Calculated properties

Within ωB97M-V/SMD//B3LYP-D4, TS1 for aqueous H2O2 oxidation of the Ga-As bond in the GaAs cluster Ga(OH)2(H2O)-AsH2 (1 further explicit water, etchant at 1 mol/L, multistep oxidation; at this point: Ga-O forms and Ga-O breaks) is found to have a Wiberg bond index of the Ga–As bond to the leaving group of 1, an intrinsic atomic orbital partial charge on the central gallium atom of 1.02 e, a q_IAO(leaving As) of -0.08 e and a Wiberg bond order of the Ga–O bond being formed of 0.30.